## SiBrN(CH3)2 on Si-terminated hexagonal MoSi2(10-11)
r2SCAN+rVV10//rev-vdW-DF2 results
remark: the same calculation in rev-vdW-DF2 missed its lab check
E_form relative to CH4, NH3, SiH4, HBr and H2 gases: -0.81 eV